Calculated properties

crystal  symmetry  system  method  remark  result
CdZn$_7$Se$_2$Te$_6$  Pmm2, No. 25  neutral zinc vacancy (V$_{\mathrm{Zn}}$) (site 5 of 5), 32-atom supercell  PBEsol  -  calculated widest gap in the density of states around E$_F$ 1.011 eV; calculated HOMO-LUMO energy gap ΔE$_{HL}$ 0.000 eV
AgCu8Se6  R-3  Te substituting for Se, 1 in 12  r2SCAN  -  density of electronic states g(E) within roughly 0.4 eV on either side of the Fermi level 0.532 states/eV per atom
Ba$_3$ZnN$_2$O  P4/mmm, No. 123  (110) surface, 14.4 Å thick film  HSE06  -  surface formation energy 0.35 J m⁻²
Sr$_2$Ag$_3$In$_6$  P$\bar{6}$2m, No. 189  -  r2SCAN  -  mean atomic volume 26.3 Å3/atom
BaNiGe  P4/nmm, No. 129  -  PBEsol  -  formation energy from the elements -0.49 eV/atom
Sb$_3$AsTe$_3$  C2/m, No. 12  neutral antisite tellurium on the antimony sublattice (Te$_{\mathrm{Sb}}$) (site 3 of 3), 42-atom supercell  LDA  -  density of electronic states g(E) within roughly 0.4 eV on either side of the Fermi level 0.281 states/eV per atom
Y2Sc5AlN8  C2/m  -  SCAN+rVV10  -  calculated widest gap in the density of states around E$_F$ 0.571 eV; calculated HOMO-LUMO energy gap ΔE$_{HL}$ 0.571 eV
Cu2Sb3  R-3c  (10-11) surface, 11.2 Å film  PBEsol  -  mean nearest-neighbour distance 2.537 Å; film thickness measured between the outermost atomic centers 9.386 Å; minimum distance between any two atoms 2.480 Å
PdTeI$_2$  -  sulfur at the iodine position (S$_{\mathrm{I}}$) (2-fold site) in a sheet, with 25% sulfur  PBEsol  doubtful  E$_{vac}$ − E$_F$ 5.84 eV
ZrSnS$_4$  -  neutral antisite sulfur on the tin sublattice (S$_{\mathrm{Sn}}$) in a sheet, 36-atom cell, chemical potentials of the pure elements  r2SCAN  -  defect formation energy 3.23 eV
PdNiSb  F-43m  (110) surface, 4.1 Å film  LDA  doubtful: it includes the strain energy of another functional's geometry  surface formation energy 1.41 J m⁻²
trirutile zinc tantalate  -  sulfur at the oxygen position (S$_{\mathrm{O}}$) (site 1 of 2), with 4.17% sulfur  HSE06  -  lattice constant a 4.775 Å; c-axis length 9.337 Å; average bond length at the dopant site (3 nearest neighbors) 2.351 Å; volume change per atom 2.923 %